Simulation summary

Q: What does r2SCAN+rVV10 give for ottemannite Sn2S3 (-1% biaxial strain in the (001) plane) (remark: without LO-TO splitting)?
A: The highest zone-center phonon frequency is 325 cm⁻¹.